Calculations on orthorhombic Ca1 Mn2 N1 Sb1 (space group Cmcm) with DFT (r2SCAN) yield a maximum local magnetic moment of 3.16 Bohr magnetons, a magnetization of 0.00 T and a lowest energy among non-FM spin configurations, referenced to FM of -385.4 meV per magnetic atom.
Calculations on rhombohedral Ce2 Ga1 Rh3 (space group R-3m) with DFT (r2SCAN) yield a bulk modulus B_0 of 134 GPa.
With PBE0, we obtain for monoclinic B2 Lu4 O9 (space group P21/c) a formation enthalpy of -3.3 eV atom⁻¹.
With r2SCAN+U, we obtain for Na2Mn3F12 (space group P2) (remark: the magnetic order is undecided) a net spin moment of 0.6 μ_B/atom.
As measured, LiAlH4 (P21/c) has a cohesive energy of 1472.7 kJ/mol, or 2.5439 eV per atom (298.15 K, atomisation enthalpy at 298 K) and a formation enthalpy of -116.3 kJ/mol, or -0.2009 eV/atom (298.15 K). With the RPA on formation and cohesion (on PBE's orbitals), we obtain for α-lithium aluminium hydride a RPA cohesive energy of 2.57 eV atom⁻¹ and a formation energy from exact exchange plus RPA correlation (EXX+RPA) of -0.21 eV atom⁻¹.
With hybrid DFT (HSE06), we obtain for orthorhombic Hg1 K2 Sn1 (space group Cmcm) a calculated E_g^dir of 0.54 eV.
With DFT (r2SCAN), we obtain for triclinic copper arsenate (space group P-1) a calculated E_g^dir of 1.49 eV.
With an optimally tuned hybrid with spin-orbit coupling, we obtain for monoclinic Mg1 O6 Sr2 Te1 (space group C2/m) a calculated band-gap energy of 5.7 eV.
Calculations on trigonal Li1 Mn1 Mo2 O11 Re1 (space group P3) with r2SCAN+U yield a formation enthalpy of -2.0 eV atom⁻¹.
Calculations on triclinic Cl3 Li11 P2 S9 (space group P1) with r2SCAN+rVV10 yield a net spin moment of 0.0 μ_B/atom.
With DFT (r2SCAN), we obtain for hexagonal C1 Ge3 La5 (space group P63/mcm) a volume per atom of 27 Å³ per atom.
Calculations on Lu11Ag9F42 (space group P4/m) with hybrid DFT (HSE06) yield a volume per atom of 14 Å³ per atom.